Computed values

DFT-r2SCAN run on Mg10 N24 O1 Te1 W6 Zn10 (P3) finished: shear modulus = 61 GPa, elastic modulus = 158 GPa
DFT-r2SCAN run on Ca2 Mg1 Re3 (P63/mmc) finished: shear modulus = 63 GPa, elastic modulus = 162 GPa